Simulation summary

Mn6AuGaC2 (space group P4/mmm, no. 123) by SevenNet-l3i5 (machine-learned potential) → formation energy -0.12 eV per atom